Calculated properties

Ag₂CoMnF₇ in Imma
functional: r2SCAN
total magnetic moment per atom: 0.6 μ_B/atom

TiRuIrAl in P4mm, external pressure of 9 GPa
functional: r2SCAN
remark: without LO-TO splitting
highest Γ-point phonon frequency: 432 cm^-1

Pd₄Ni₃ in R3̄m, ferromagnetic
functional: PBE
mean density of states in a window of roughly ±0.4 eV centred on EF: 1.419 states/eV per atom
spin polarization near the Fermi level: -54.10 %
maximum atom-resolved spin moment: 0.912 μB

HfSSe in P3m1, +4.5% [0001] uniaxial strain
functional: optB88-vdW
lowest zone-center optical phonon frequency (negative if imaginary): 107.4 cm^-1

CSi₅N₈ in R3̄m
functional: GFN1-xTB (tight binding)
elastic stiffness constant C11: 416.6 GPa
elastic stiffness constant C12: 249.0 GPa
elastic stiffness constant C13: 123.0 GPa
elastic stiffness constant C33: 566.7 GPa
elastic stiffness constant C44: -404.6 GPa

InAl₃C₃ in P6̄m2, +1% [0001] uniaxial strain
functional: LDA
a-axis length: 3.372 Å
c: 9.447 Å
mass per unit volume: 4.138 g/cc
⟨dNN⟩: 2.003 Å
shortest C–neighbor distance in the first coordination shell: 1.947 Å
maximum first-shell C–neighbour separation r_max: 2.137 Å

AlSbO₄ in P3₂21
functional: PBEsol
average electron effective mass: 0.47 m_0

In₆AlSb₂As₅ in Cm
functional: PET-OMat-S (machine-learned potential)
volume per atom: 30 Å3/atom

Sr2GeCrO6 in P-3m1
functional: r2SCAN+rVV10
total magnetic moment per atom: 0.2 μ_B/atom

ordered Si₀.₅Sn₀.₅ in Fm3̄m
functional: PBEsol
remark: doubtful: the k-mesh, or the interpolation on it, may be too coarse
mean density of states in a window of roughly ±0.2 eV centred on EF: 0.523 states/eV per atom
mean magnitude of the group velocity on the Fermi surface: 12.95 10⁵ m/s

ordered Ge₀.₅SiSn₀.₅C in Cm, (100) biaxial strain, ε = +1.5%
functional: PET-OMat-S (machine-learned potential)
volume per atom: 16 Å3/atom

K₄AgAuBi₂ in C2/m, (100) biaxial strain, ε = -0.5%
functional: PBE
average electron effective mass: 0.20 m_0

GdFe5 in P6/mmm
functional: PBE+U
mean density of states in a window of roughly ±0.2 eV centred on EF: 0.902 states/eV per atom
spin polarization near the Fermi level: 4.27 %

MgSn₂O₃ in P3m1
functional: PBE
remark: doubtful: the gap is so narrow that the bands may be inverted
hole effective mass (harmonic mean over directions): 1.813 m_0

SnMoS₂Se₂ in P6̄m2
functional: SCAN
remark: doubtful: the gap is so narrow that the bands may be crossed or inverted
calculated minimum direct energy gap: 1.191 eV

Na2SnPbI6 in P4/mmm
functional: PBEsol
formation energy: -0.8 eV atom⁻¹